DFT results

compound  symmetry  method  ΔV/V (AFQMC − DFT) [%]
Ba3SrO4  Pm-3m  AFQMC on the volume (against r2SCAN)  -0.4
GaAlO3  R3c  AFQMC on the volume (against r2SCAN)  0.8
LiF  Fm-3m  AFQMC on the volume (against r2SCAN+rVV10)  2.3
lithium zinc orthogermanate  Pc  AFQMC on the volume (against r2SCAN)  0.6